Computed values

r2SCAN+rVV10 with HSE06 band edges gives I41/a CaWO4(112) on Ibam Ba2ZnAs2(110) a VBM of CaWO4 relative to Ba2ZnAs2 of -5.12 eV and a CBM of CaWO4 relative to Ba2ZnAs2 of -0.66 eV.
r2SCAN+rVV10 with HSE06 band edges gives cubic ZrO2(111) with a ZnSiO3(110) overlayer a VBM of ZnSiO3 relative to ZrO2 of -1.02 eV and a CBM of ZnSiO3 relative to ZrO2 of -0.46 eV.
r2SCAN+rVV10 with HSE06 band edges predicts that ZnO2H2(101) with a Sr2Ge(100) overlayer has a VBM of Sr2Ge relative to ZnO2H2 of 4.46 eV and a CBM of Sr2Ge relative to ZnO2H2 of 0.32 eV.
r2SCAN+rVV10 with HSE06 band edges gives HfSe3(001) with a BaTe(100) overlayer a VBM of BaTe relative to HfSe3 of 0.95 eV and a CBM of BaTe relative to HfSe3 of 2.16 eV.
r2SCAN+rVV10 with HSE06 band edges predicts that zinc-blende BN(110) with a Dy2O3(110) overlayer (remark: 4f levels left out) has a VBM of Dy2O3 relative to BN of -1.11 eV and a CBM of Dy2O3 relative to BN of -1.41 eV.
r2SCAN+rVV10 with HSE06 band edges predicts that MgGeAs2(110) with a CuInSe2(110) overlayer (remark: not checked against measurements) has a VBM of CuInSe2 relative to MgGeAs2 of -0.05 eV and a CBM of CuInSe2 relative to MgGeAs2 of -0.82 eV.
r2SCAN+rVV10 with HSE06 band edges predicts that MgTi2O5(001) with an Al2TiO5(010) overlayer has a VBM of Al2TiO5 relative to MgTi2O5 of -0.41 eV and a CBM of Al2TiO5 relative to MgTi2O5 of -0.14 eV.
r2SCAN+rVV10 with HSE06 band edges gives hexagonal MoTe2(0001) with a RbPrSe2(10-14) overlayer (remark: 4f levels left out) a VBM of RbPrSe2 relative to MoTe2 of 0.00 eV and a CBM of RbPrSe2 relative to MoTe2 of 1.31 eV.
r2SCAN+rVV10 with HSE06 band edges predicts that F-43m GaP(100) on I-42d ZnSnP2(100), fit 3 (remark: not checked against measurements) has a VBM of GaP relative to ZnSnP2 of -0.18 eV and a CBM of GaP relative to ZnSnP2 of 0.31 eV.
r2SCAN+rVV10 with HSE06 band edges gives GaP(110) with a RuAs2(010) overlayer a VBM of RuAs2 relative to GaP of -0.37 eV and a CBM of RuAs2 relative to GaP of -1.59 eV.
r2SCAN+rVV10 with HSE06 band edges predicts that Amm2 BaTiO3(010) on P42/mnm Bi2MgO6(110) has a VBM of BaTiO3 relative to Bi2MgO6 of 0.34 eV and a CBM of BaTiO3 relative to Bi2MgO6 of 2.79 eV.
r2SCAN+rVV10 with HSE06 band edges gives cubic LaAlO3(110) with a BP(110) overlayer a VBM of BP relative to LaAlO3 of 3.03 eV and a CBM of BP relative to LaAlO3 of 0.11 eV.
r2SCAN+rVV10 with HSE06 band edges gives InGaSb2(112) [zincblende (110)] with a CdZnTe2(100) [zincblende (110)] overlayer, lattice match 3 (remark: not checked against measurements) a VBM of CdZnTe2 relative to InGaSb2 of -0.76 eV and a CBM of CdZnTe2 relative to InGaSb2 of 0.65 eV.
r2SCAN+rVV10 with HSE06 band edges gives BiF3(010) with a CaB2O4(101) overlayer a VBM of CaB2O4 relative to BiF3 of 0.58 eV.
HSE06 hybrid DFT gives CuBr(110) with a ZnGeAs2(110) overlayer (remark: not checked against measurements) a VBM of ZnGeAs2 relative to CuBr of 0.43 eV and a CBM of ZnGeAs2 relative to CuBr of -0.70 eV.
r2SCAN+rVV10 with HSE06 band edges predicts that P-3m1 Ge2Sb2Te5(0001) on F-43m ZnS(110) has a VBM of Ge2Sb2Te5 relative to ZnS of 1.58 eV and a CBM of Ge2Sb2Te5 relative to ZnS of -1.49 eV.